rev-vdW-DF2 predicts that Ir(CH2CHCH2)* dissociation to Ir* + CH2CHCH2* on the Si-terminated (011) surface of IrSi, axes ordered b < a < c, with a precoverage of 15.3 Si per nm² (cell cross-section 1.57 nm^2) (remark: this method missed its lab check on clean surfaces' barriers; the surface itself rearranges; the layer is metastable; the clean surface was searched harder than the layer; no saddle was found on the path) has a change in energy of the proposed path's highest point on going from the clean to the covered surface, both measured from the gas of -2.95 eV.